Calculated properties

monoclinic Hg2CdZn3Se4Te2 (space group Cm) / r2SCAN+rVV10 / mixing energy relative to Cd2HgSe2Te and Zn2HgSe2Te in the P3m1 structure: 8.377 meV per atom